Simulation summary

Cs2NaTlF6 (Fm-3m); an optimally tuned hybrid (PBE-based); optimally tuned short-range exact-exchange fraction: 36.8 %; Wannier function spread (tuning orbital): 5.17 Å²
Pt2SeBr2 (I-4m2); an optimally tuned hybrid (PBE-based); optimally tuned short-range exact-exchange fraction: 21.7 %; Wannier function spread (tuning orbital): 1.39 Å²
RbLuW2O8 (C2/c); an optimally tuned hybrid (PBE-based); optimally tuned short-range exact-exchange fraction: 23.5 %; Wannier function spread (tuning orbital): 1.27 Å²
Rb2MgCdBr6 (P4/m); an optimally tuned hybrid (PBE-based); optimally tuned short-range exact-exchange fraction: 49.7 %; Wannier function spread (tuning orbital): 1.78 Å²
LiSrP (P6_3/mmc); an optimally tuned hybrid (PBE-based); optimally tuned short-range exact-exchange fraction: 26.6 %; Wannier function spread (tuning orbital): 3.29 Å²
Cs2SnO2F2 (I4/mmm); an optimally tuned hybrid (PBE-based); optimally tuned short-range exact-exchange fraction: 24.6 %; Wannier function spread (tuning orbital): 0.93 Å²
La2OS2 (P21/c); an optimally tuned hybrid (PBE-based); optimally tuned short-range exact-exchange fraction: 29.8 %; Wannier function spread (tuning orbital): 2.50 Å²
Sr2Sn(OH)8 (P2_1/c); an optimally tuned hybrid (PBE-based); optimally tuned short-range exact-exchange fraction: 35.5 %; Wannier function spread (tuning orbital): 1.00 Å²